Computed values

(11-20)-oriented GaScMgO4 surface in #160, film thickness 8.2 Å
functional: PBE
electron affinity: 2.4 eV

(001)-oriented GeSiO4 surface in #4, film thickness 7.0 Å
functional: PBEsol
electron affinity: 5.1 eV

(10-10)-oriented wurtzite AlSb surface, film thickness 7.5 Å
functional: PBEsol
electron affinity: 3.9 eV
measured: AlSb (zincblende, F-43m): electron affinity = 3.64 eV (298 K)

GeS2, neutral Ge vacancy in a sheet, 36-atom cell
functional: PBE
electron affinity: 5.3 eV

(110)-oriented thortveitite-type In2Ge2O7 surface in #12, film thickness 15.9 Å
functional: PBEsol
electron affinity: 5.9 eV

3R-MoS2, 2D sheet, N = 2 layers
functional: LDA
remark: doubtful
electron affinity: 4.5 eV
measured: MoS2 (P63/mmc): electron affinity = 4 eV

(11-20)-oriented In5P2AsSb2 surface in #160, film thickness 6.5 Å
functional: PBEsol
electron affinity: 4.6 eV

(101)-oriented YOCl surface in #129, film thickness 6.6 Å
functional: HSE06@PBE
electron affinity: 1.6 eV